Simulation summary

Formula & Case & Theory & Remark & Result \\
\hline
short-circuited Mo(110)/Pca2_1-ZrO$_2$(001)/Mo(110) heterostructure & 8 cation planes thick, bcc Mo strained to fit the film, abrupt single-domain model, polarization counted from cubic fluorite, with 1/2 F added for each outermost cation at its top interface, polarized away from the top interface, at the interface that the polarization points away from & r²SCAN+rVV10 & not checked against measurements & areal density of Zr(film)–Mo(electrode) contacts 21.3 per nm²; minimum d(Zr–Mo) across the interface (film Zr, electrode Mo) 3.13 Å; mean interfacial bond length between film Zr and electrode Mo 3.49 Å \\
near-interface C dangling bond with three Si back-bonds at nitrided SiO$_2$ on polar-face 4H-SiC & 0.9 Å into the 4H-SiC from interface 2, the C face, (000-1), of 4H-SiC against nitrided SiO2, total charge 0, reaction: C-H + H′2 → C-H′ + HH′ & HISS & one path at one site in one model; the same calculation in HSE06 missed its lab check & energy of the reaction's starting structure, taking the isolated uncharged passivated site plus H$_2$ in vacuum as zero 0.94 eV; energy at the top of the reaction barrier, taking the isolated uncharged passivated site plus H$_2$ in vacuum as zero 3.69 eV; energy of the final state with respect to the neutral passivated site alone and a free H$_2$ molecule 0.94 eV \\
amorphous HfO2 with 6.7 OH per nm² & band of the antisymmetric Hf-O stretch of O bonded to three Hf (mixed with the skeletal bend at Hf bonded to two Cl and four O; Hf-O stretch of O bonded to two Hf; one mode per cell) at the reacting site after the step O-H* + O-HfCl3* → (O)2HfCl2* + HCl (earlier: HfCl4 binds at O-H and loses Cl as HCl), 1.2 nm² cell & rev-vdW-DF2 & one small patch, and a learned potential made the glass; the product may have lower forms & average interatomic distance in the bonds that stretch 2.036 Å \\
insertion SnCl$_2$(g) + SiF$_2$(g) → Sn(SiClF$_2$)Cl(g) & - & collision theory for hard spheres 5 Å across & not checked against measurements; no saddle was found, and the real rate may be far lower; may be far slower at low pressure & upper bound on log10(k$_∞$/cm³ molecule⁻¹ s⁻¹) at 100 °C -9.5; upper bound on log10(k$_∞$/cm³ molecule⁻¹ s⁻¹) at 200 °C -9.4; upper bound on log10(k$_∞$/cm³ molecule⁻¹ s⁻¹) at 300 °C -9.4; upper bound on log10(k$_∞$/cm³ molecule⁻¹ s⁻¹) at 400 °C -9.4 \\
O vacancy near the interface of orthorhombic HfO$_2$(100) on amorphous Al$_2$O$_3$ & 3.9 Å into the amorphous Al2O3 from interface 2, at a site bonded to 3 Al & HSE & one site in one model & total spin magnetic moment (q = 0) 0.00 μ_B; shortest Al-Al distance across the vacancy in charge state 0 2.68 Å \\
wurtzite AlN(0001) thin-film capacitor with its top and bottom W(110) electrodes shorted together & 8 cation planes thick, bcc W strained to fit the film, abrupt single-domain model, polarized from bottom to top, with one N vacancy in the outermost layer at the bottom interface, one per 42 Å², neutral cell, planes counted from the interface that the polarization points away from & r²SCAN+rVV10 & not checked against measurements & N(E$_F$) in cation plane 1 0.022 per eV per cation; N(E$_F$) in cation plane 2 0.0010 per eV per cation; N(E$_F$) in cation plane 3 0.00011 per eV per cation; N(E$_F$) in cation plane 4 1.4e-05 per eV per cation; N(E$_F$) in cation plane 5 4.5e-05 per eV per cation; N(E$_F$) in cation plane 6 0.00056 per eV per cation \\
Al$_3$O$_3$N glass & reaction Al-O + NH3 → Al-NH2 + H-O of one molecule with one Al-O bond, at one 1.98 Å bond picked for a low transition state, with the attacked Al bonded to 4 O and 1 N, and the leaving O to 3 Al at angles of 89° and 138° to the bond & r²SCAN+rVV10 & barely checked against measurements; a learned potential made the glass; other bonds change too; probably about 0.2 eV too low, to judge by coupled cluster on molecules; the search is unsure in glasses with a metal; the attacked bond doesn't fully break; a higher saddle may lie on the way & ΔE‡ (relative to the separated gas molecule and glass) 0.99 eV \\
LiNbO3-type lithium tantalate & Pt$_{\mathrm{i}}$ center & DD-RSH-CAM & - & d$_{min}$(Pt–O), q = 0 1.95 Å; d$_{min}$(Pt–O), q = -1 1.94 Å; d$_{min}$(Pt–O), q = -2 2.20 Å \\